[rev-vdW-DF2] reaction 5 MoCl₄(g) + 32 SiHCl₃(g) → Mo₅Si₃(s) + 29 SiCl₄(g) + 16 H₂(g) (remark: this method missed its lab check, putting depositions too far uphill): electronic reaction energy = -15.45 eV, reaction free energy with each gas at 1 bar (200 °C) = -16.60 eV, reaction free energy with each gas at 1 bar (300 °C) = -16.72 eV, reaction free energy with each gas at 1 bar (400 °C) = -16.86 eV
[rev-vdW-DF2] reaction Co(tmeda)Cl2(g) + 2 SiH(CH3)3(g) → Co(s) + tmeda(g) + 2 SiCl(CH3)3(g) + H2(g), tmeda: tetramethylethylenediamine (remark: this method missed its lab check, putting depositions too far uphill): electronic reaction energy = -1.46 eV, reaction free energy with each gas at 1 bar (200 °C) = -2.10 eV, reaction free energy with each gas at 1 bar (300 °C) = -2.21 eV, reaction free energy with each gas at 1 bar (400 °C) = -2.32 eV
[r2SCAN+rVV10//rev-vdW-DF2] gas–solid reaction Nb(CH₃O)₅(g) + 2 SiCl₄(g) + 3/2 H₂(g) -> NbSi₂(s) + 5 HCHO(g) + 8 HCl(g) (remark: this method missed its lab check, putting depositions too far uphill): electronic reaction energy = 14.71 eV, reaction free energy with each gas at 1 bar (200 °C) = 7.95 eV, reaction free energy with each gas at 1 bar (300 °C) = 6.74 eV, reaction free energy with each gas at 1 bar (400 °C) = 5.55 eV
[optB88-vdW//rev-vdW-DF2] reaction 31 Ni(acac)2(g) + 12 SiHCl3(g) + 43 H2(g) → Ni31Si12(s) + 62 CH2CCHCCH(g) + 36 HCl(g) + 124 H2O(g), acac: acetylacetonate (remark: this method missed its lab check, putting depositions too far uphill): electronic reaction energy = 247.82 eV, reaction free energy with each gas at 1 bar (200 °C) = 122.34 eV, reaction free energy with each gas at 1 bar (300 °C) = 97.83 eV, reaction free energy with each gas at 1 bar (400 °C) = 73.55 eV
[rev-vdW-DF2] reaction TiI4(g) + Si3H8(g) → TiSi2(s) + SiI4(g) + 4 H2(g) (remark: this method missed its lab check, putting depositions too far uphill): electronic reaction energy = -0.42 eV, reaction free energy with each gas at 1 bar (200 °C) = -1.80 eV, reaction free energy with each gas at 1 bar (300 °C) = -2.05 eV, reaction free energy with each gas at 1 bar (400 °C) = -2.31 eV
[rev-vdW-DF2] reaction 5 Ti(CH3)Cl3(g) + 27/2 Si2Cl6(g) + 5/2 H2(g) → Ti5Si3(s) + 24 SiCl4(g) + 5 CH4(g) (remark: this method missed its lab check, putting depositions too far uphill): electronic reaction energy = -3.83 eV, reaction free energy with each gas at 1 bar (200 °C) = -6.70 eV, reaction free energy with each gas at 1 bar (300 °C) = -7.28 eV, reaction free energy with each gas at 1 bar (400 °C) = -7.83 eV
[rev-vdW-DF2] the reaction Ni(iPr-dad)2(g) + 24 N2O(g) → Ni(s) + 12 CO2(g) + 4 HCN(g) + 14 H2(g) + 24 N2(g), iPr-dad: 1,4-diisopropyl-1,4-diazabutadiene (remark: this method missed its lab check, putting depositions too far uphill): electronic reaction energy = -43.96 eV, reaction free energy with each gas at 1 bar (200 °C) = -67.63 eV, reaction free energy with each gas at 1 bar (300 °C) = -71.70 eV, reaction free energy with each gas at 1 bar (400 °C) = -75.84 eV
[rev-vdW-DF2] reaction Ru(Me-amd)2(CO)2(g) + Al(C2H5)3(g) → RuAl(s) + 5 C2H4(g) + 4 HCN(g) + 2 CO(g) + 9/2 H2(g), Me-amd: N,N'-dimethylacetamidinate (remark: this method missed its lab check, putting depositions too far uphill): electronic reaction energy = 11.31 eV, reaction free energy with each gas at 1 bar (200 °C) = 0.66 eV, reaction free energy with each gas at 1 bar (300 °C) = -1.21 eV, reaction free energy with each gas at 1 bar (400 °C) = -3.08 eV
[RPBE//rev-vdW-DF2] reaction Mo(N(CH3)2)4(g) + 17/6 AlH3(N(CH3)3)(g) → Mo(s) + 17/6 AlH2(N(CH3)2)(g) + 17/6 N(CH3)3(g) + HN(CH3)2(g) + 3/4 H2(g) + 1/12 N2(g) + 1/3 CH4(g) (remark: this method missed its lab check, putting depositions too far uphill): electronic reaction energy = -1.35 eV, reaction free energy with each gas at 1 bar (200 °C) = -4.28 eV, reaction free energy with each gas at 1 bar (300 °C) = -4.85 eV, reaction free energy with each gas at 1 bar (400 °C) = -5.43 eV
[optB88-vdW//rev-vdW-DF2] reaction Sc(acac)3(g) + 1/2 Si2H6(g) → ScSi(s) + 9/4 CH3C(O)CHCCH2(g) + 15/4 CO(g) + 21/4 H2(g), acac: acetylacetonate (remark: this method missed its lab check, putting depositions too far uphill): electronic reaction energy = 14.63 eV, reaction free energy with each gas at 1 bar (200 °C) = 6.44 eV, reaction free energy with each gas at 1 bar (300 °C) = 5.01 eV, reaction free energy with each gas at 1 bar (400 °C) = 3.57 eV
[RPBE//rev-vdW-DF2] the reaction TiI4(g) + 4/3 (CH3)2NNH2(g) → TiN(s) + 4/3 CH3NCH2(g) + 1/6 N2(g) + 4 HI(g) (remark: this method missed its lab check, putting depositions too far uphill): electronic reaction energy = 1.61 eV, reaction free energy with each gas at 1 bar (200 °C) = -1.08 eV, reaction free energy with each gas at 1 bar (300 °C) = -1.50 eV, reaction free energy with each gas at 1 bar (400 °C) = -1.94 eV
[r2SCAN+rVV10//rev-vdW-DF2] reaction Pt(acac)2(g) + 16 N2O(g) → Pt(s) + 10 CO2(g) + 7 H2(g) + 16 N2(g), acac: acetylacetonate (remark: this method missed its lab check, putting depositions too far uphill): electronic reaction energy = -36.86 eV, reaction free energy with each gas at 1 bar (200 °C) = -49.43 eV, reaction free energy with each gas at 1 bar (300 °C) = -51.61 eV, reaction free energy with each gas at 1 bar (400 °C) = -53.84 eV
[rev-vdW-DF2] the reaction Cu(hfac)2(g) + 11 H2O2(g) → Cu(s) + 10 CO2(g) + 6 H2O(g) + 12 HF(g), hfac: hexafluoroacetylacetonate (remark: this method missed its lab check, putting depositions too far uphill): electronic reaction energy = -38.56 eV, reaction free energy with each gas at 1 bar (200 °C) = -50.04 eV, reaction free energy with each gas at 1 bar (300 °C) = -52.27 eV, reaction free energy with each gas at 1 bar (400 °C) = -54.49 eV
[r2SCAN+rVV10//rev-vdW-DF2] reaction Ir(CH2CHCHCH2)Cp(g) + 10 H2O(g) → Ir(s) + CH2CHCHCH2(g) + 5 CO2(g) + 25/2 H2(g) (remark: this method missed its lab check, putting depositions too far uphill): electronic reaction energy = 4.32 eV, reaction free energy with each gas at 1 bar (200 °C) = -1.82 eV, reaction free energy with each gas at 1 bar (300 °C) = -2.64 eV, reaction free energy with each gas at 1 bar (400 °C) = -3.49 eV
[RPBE//rev-vdW-DF2] reaction 2 Mo2N(s) + N2H4(g) → 4 MoN(s) + 2 H2(g) (remark: not checked against measurements): electronic reaction energy = -1.30 eV, reaction free energy with each gas at 1 bar (200 °C) = -1.98 eV, reaction free energy with each gas at 1 bar (300 °C) = -2.02 eV, reaction free energy with each gas at 1 bar (400 °C) = -2.07 eV
[r2SCAN+rVV10//rev-vdW-DF2] the reaction ZrCl4(g) + 6 SiHCl3(g) → ZrSi2(s) + 4 SiCl4(g) + 6 HCl(g) (remark: this method missed its lab check, putting depositions too far uphill): electronic reaction energy = 5.32 eV, reaction free energy with each gas at 1 bar (200 °C) = 3.87 eV, reaction free energy with each gas at 1 bar (300 °C) = 3.59 eV, reaction free energy with each gas at 1 bar (400 °C) = 3.31 eV
[rev-vdW-DF2] reaction 5 HfN(s) + Hf(N(CH3)2)3Cp(g) → 2 Hf3N4(s) + 21/4 C(s) + 23/4 CH4(g) (remark: this method missed its lab check, putting depositions too far uphill): electronic reaction energy = -6.93 eV, reaction free energy with each gas at 1 bar (200 °C) = -9.89 eV, reaction free energy with each gas at 1 bar (300 °C) = -10.41 eV, reaction free energy with each gas at 1 bar (400 °C) = -10.92 eV
[optB88-vdW//rev-vdW-DF2] reaction W((CH3)3CN)2(N(CH3)2)2(g) + 5 chd(g) → W(s) + 5 cyclo[CH2CH2CH2CH2CHCH](g) + 2 CH3C(CH2)CH3(g) + 4 HCN(g), chd: 1,3-cyclohexadiene (remark: this method missed its lab check, putting depositions too far uphill): electronic reaction energy = 2.79 eV, reaction free energy with each gas at 1 bar (200 °C) = -1.09 eV, reaction free energy with each gas at 1 bar (300 °C) = -1.83 eV, reaction free energy with each gas at 1 bar (400 °C) = -2.56 eV
[optB88-vdW//rev-vdW-DF2] reaction Ru(dmpd)2(g) + CH3OH(g) → Ru(s) + 2 Hdmpd(g) + HCHO(g), Hdmpd: 2,4-dimethyl-1,3-pentadiene, dmpd: 2,4-dimethylpentadienyl (remark: this method missed its lab check, putting depositions too far uphill): electronic reaction energy = -0.14 eV, reaction free energy with each gas at 1 bar (200 °C) = -1.40 eV, reaction free energy with each gas at 1 bar (300 °C) = -1.65 eV, reaction free energy with each gas at 1 bar (400 °C) = -1.89 eV
[r2SCAN+rVV10//rev-vdW-DF2] reaction 3 W(s) + AlH3(N(CH3)3)(g) → AlN(s) + 3 WC(s) + 6 H2(g) (remark: this method missed its lab check, putting depositions too far uphill): electronic reaction energy = -3.03 eV, reaction free energy with each gas at 1 bar (200 °C) = -6.58 eV, reaction free energy with each gas at 1 bar (300 °C) = -7.10 eV, reaction free energy with each gas at 1 bar (400 °C) = -7.63 eV
[r2SCAN+rVV10//rev-vdW-DF2] heterogeneous reaction MoBr₄(gas) + 3 SiH₃CH₃(gas) → MoSi₂(solid) + SiBr₄(gas) + 3 H₂(gas) + 3 CH₄(gas) (remark: this method missed its lab check, putting depositions too far uphill): electronic reaction energy = -4.53 eV, reaction free energy with each gas at 1 bar (200 °C) = -5.56 eV, reaction free energy with each gas at 1 bar (300 °C) = -5.78 eV, reaction free energy with each gas at 1 bar (400 °C) = -6.00 eV
[optB88-vdW//rev-vdW-DF2] reaction Cu(hfac)(cod)(g) + Al(CH3)3(g) + 10 H2(g) → CuAl(s) + cod(g) + CH3CCH(g) + C2H4(g) + 3 CH4(g) + 2 H2O(g) + 6 HF(g), cod: 1,5-cyclooctadiene, hfac: hexafluoroacetylacetonate (remark: this method missed its lab check, putting depositions too far uphill): electronic reaction energy = -4.63 eV, reaction free energy with each gas at 1 bar (200 °C) = -5.53 eV, reaction free energy with each gas at 1 bar (300 °C) = -5.99 eV, reaction free energy with each gas at 1 bar (400 °C) = -6.42 eV
[optB88-vdW//rev-vdW-DF2] reaction TaI5(g) + (CH3)3CNH2(g) → TaN(s) + 1/4 CH3C(CH2)CH3(g) + CH2CCH2(g) + 5 HI(g) (remark: this method missed its lab check, putting depositions too far uphill): electronic reaction energy = 4.67 eV, reaction free energy with each gas at 1 bar (200 °C) = 1.04 eV, reaction free energy with each gas at 1 bar (300 °C) = 0.46 eV, reaction free energy with each gas at 1 bar (400 °C) = -0.13 eV
[RPBE//rev-vdW-DF2] reaction 12/5 Ti5Si3(s) + Ti(CH3)Cl3(g) → 9/5 Ti5Si4(s) + 3/2 TiCl2(s) + 3/2 TiH2(s) + TiC(s) (remark: this method missed its lab check, putting depositions too far uphill): electronic reaction energy = -0.80 eV, reaction free energy with each gas at 1 bar (200 °C) = 0.52 eV, reaction free energy with each gas at 1 bar (300 °C) = 0.82 eV, reaction free energy with each gas at 1 bar (400 °C) = 1.12 eV
[rev-vdW-DF2] reaction Ni(acac)2(g) + SiCl4(g) + 5 H2(g) → NiSi(s) + 2 CH2CHCHCCH2(g) + 4 HCl(g) + 4 H2O(g), acac: acetylacetonate (remark: this method missed its lab check, putting depositions too far uphill): electronic reaction energy = 5.17 eV, reaction free energy with each gas at 1 bar (200 °C) = 2.43 eV, reaction free energy with each gas at 1 bar (300 °C) = 1.82 eV, reaction free energy with each gas at 1 bar (400 °C) = 1.22 eV
[rev-vdW-DF2] gas–solid reaction CoH(PF₃)₄(g) + 2 SiCl₄(g) + 7/2 H₂(g) -> CoSi₂(s) + 4 PF₃(g) + 8 HCl(g) (remark: this method missed its lab check, putting depositions too far uphill): electronic reaction energy = 6.61 eV, reaction free energy with each gas at 1 bar (200 °C) = 2.12 eV, reaction free energy with each gas at 1 bar (300 °C) = 1.25 eV, reaction free energy with each gas at 1 bar (400 °C) = 0.38 eV
[rev-vdW-DF2] the reaction TiI4(g) + 1/2 Si2Cl6(g) + 7/2 H2(g) → TiSi(s) + 3 HCl(g) + 4 HI(g) (remark: this method missed its lab check, putting depositions too far uphill): electronic reaction energy = 5.10 eV, reaction free energy with each gas at 1 bar (200 °C) = 3.58 eV, reaction free energy with each gas at 1 bar (300 °C) = 3.29 eV, reaction free energy with each gas at 1 bar (400 °C) = 3.01 eV
[rev-vdW-DF2] reaction 2 Cu(s) + N2O(g) → Cu2O(s) + N2(g) (remark: not checked against measurements): electronic reaction energy = -1.69 eV, reaction free energy with each gas at 1 bar (200 °C) = -1.74 eV, reaction free energy with each gas at 1 bar (300 °C) = -1.75 eV, reaction free energy with each gas at 1 bar (400 °C) = -1.75 eV
[r2SCAN+rVV10//rev-vdW-DF2] reaction Ni(CH2CHCH2)2(g) + 4 SiH3N(CH3)2(g) → NiSi2(s) + 2 SiH3CH2CHCH2(g) + 4 HN(CH3)2(g) + H2(g) (remark: this method missed its lab check, putting depositions too far uphill): electronic reaction energy = -1.66 eV, reaction free energy with each gas at 1 bar (200 °C) = -2.66 eV, reaction free energy with each gas at 1 bar (300 °C) = -2.92 eV, reaction free energy with each gas at 1 bar (400 °C) = -3.18 eV
[rev-vdW-DF2] reaction Zr(N(CH3)2)4(g) + 3/2 [AlI3]2(g) + 5/2 H2(g) → ZrAl3(s) + 4 CH3NCH2(g) + 9 HI(g) (remark: this method missed its lab check, putting depositions too far uphill): electronic reaction energy = 14.22 eV, reaction free energy with each gas at 1 bar (200 °C) = 7.84 eV, reaction free energy with each gas at 1 bar (300 °C) = 6.71 eV, reaction free energy with each gas at 1 bar (400 °C) = 5.58 eV
[optB88-vdW//rev-vdW-DF2] the reaction Mo((CH3)3CN)2(N(CH3)2)2(g) + NH3(g) → MoN(s) + 2 CH3C(CH2)CH3(g) + 4 HCN(g) + 13/2 H2(g) (remark: this method missed its lab check, putting depositions too far uphill): electronic reaction energy = 8.43 eV, reaction free energy with each gas at 1 bar (200 °C) = -0.32 eV, reaction free energy with each gas at 1 bar (300 °C) = -1.77 eV, reaction free energy with each gas at 1 bar (400 °C) = -3.24 eV
[rev-vdW-DF2] reaction 2 NiCp(NO)(g) + 3 Al(CH3)3(g) + 21/2 H2(g) → Ni2Al3(s) + 2 CpH(g) + 9 CH4(g) + 2 NH3(g) + 2 H2O(g) (remark: this method missed its lab check, putting depositions too far uphill): electronic reaction energy = -15.53 eV, reaction free energy with each gas at 1 bar (200 °C) = -12.94 eV, reaction free energy with each gas at 1 bar (300 °C) = -12.77 eV, reaction free energy with each gas at 1 bar (400 °C) = -12.56 eV